Q: What does r²SCAN give for the (010) surface of AgScW2O8 (space group P2/c)?
A: The ionization potential is 6.5 eV.

Q: What does r2SCAN+U give for K$_{2}$SrV$_{4}$O$_{12}$ (space group P4/nbm)?
A: The shear modulus is 24 GPa and the Young's modulus is 62 GPa.

Q: What does HSE06 with spin-orbit coupling give for InTaSe$_{2}$ (space group P$\bar{6}$m2)?
A: The narrowing of HSE06's band gap by spin-orbit coupling is 0.00 eV.

Task: estimate the r²SCAN result for Ca3Nb2O8 (space group R-3m).
Answer: bulk modulus 94 GPa

Q: What does r2SCAN+rVV10 give for Fe$_{4}$Ni$_{3}$(221) surface (space group P$\bar{1}$)?
A: The work function is 5.0 eV.

Q: What does r²SCAN give for Rb$_{24}$La$_{7}$MoSb$_{16}$O$_{48}$ (space group P$\bar{3}$m1)?
A: The density is 4.78 g/cm³, the energy above competing phases is 35 meV/atom and the cohesive energy is 4.45 eV/atom.

Q: What does r²SCAN give for MgFeGe (space group P4/nmm)?
A: The shear modulus is 46 GPa and the Young's modulus is 118 GPa.

Q: What does r²SCAN give for PtGe$_{32}$Si$_{31}$ (space group P$\bar{4}$3m)?
A: The bulk modulus is 82 GPa.

Q: What does r²SCAN give for Fe$_{2}$MnSi (space group Fm$\bar{3}$m)?
A: The magnetic moment is 0.0 μB/atom.
Experiment gives it a saturation moment per atom of 0.44 μB (L21, spontaneous magnetisation at 4.2 or 5 K).

Q: What does RPBE give for Pd$_{3}$Se$_{4}$(111) surface (space group Fd$\bar{3}$m)?
A: The surface energy is 0.3 J/m2.

Q: What does r²SCAN give for the (102) surface of Cu2CdGeTe4 (space group I-42m)?
A: The adsorption energy of whole NH3 in r2SCAN is -1.13 eV.

Q: What does r²SCAN give for ordered ZnTe$_{0.25}$Se$_{0.5}$S$_{0.25}$(110) surface (space group I$\bar{4}$2m)?
A: The surface energy is 0.4 J/m2.